MgSrAsO4F [No. 15], fixed CaMgAsO4F cell / HSE / calculated band gap: 6.56 eV
ordered Mg0.4Zn0.6S [No. 160], under +1.12% shear between [1-100] and [11-20] / HSE / mean distance to the nearest neighbour: 2.372 Å / shortest distance from Mg to its first shell of neighbours: 2.411 Å / longest distance from Mg to its first shell of neighbours: 2.455 Å
Cu2SbTe [No. 187] / r2SCAN+SOC / formation energy: 0.05 eV per atom
BaSrGe (barium strontium germanide) [No. 216] / MS2 / calculated smallest direct gap: 0.259 eV
Cs2Ni2CoS4 [Fmmm] / N12 / formation energy: -0.68 eV per atom
Ti3Rh [Pm-3n] / r²SCAN / density of states within about 0.2 eV of the Fermi level: 1.381 states/eV per atom
zirconium digermanide [No. 11] / r²SCAN / lattice constant a: 3.817 Å / lattice constant b: 3.769 Å / lattice constant c: 7.847 Å / density: 7.173 g/cm³ / mean distance to the nearest neighbour: 2.678 Å / mean distance from Ge to its 8 nearest neighbours: 2.804 Å
rhodium aluminide [No. 166] / GGA-PBEsol / volume: 13.1 Å³ per atom
BiSbV2O8 [No. 3], (100) in-plane biaxial strain of +4.5% / r²SCAN / longest distance from V to its first shell of neighbours: 1.752 Å
Sc2HfN2 [Immm] / GGA-PBEsol / resistivity at 300 K: 22.8 μΩ cm
Sr3Ga2SnSi (strontium gallium tin silicide) [No. 44], under +1.5% shear between [001] and [100] / r2SCAN+rVV10+SOC / density of states within about 0.2 eV of the Fermi level: 0.277 states/eV per atom / energy relative to the unstrained cell: 0.629 meV/atom / shear stress: 0.469 GPa
MgMoN2 [P63/mmc], +1.5% biaxial strain in the (10-10) plane / DD-r2SCANH / calculated smallest direct gap: 2.171 eV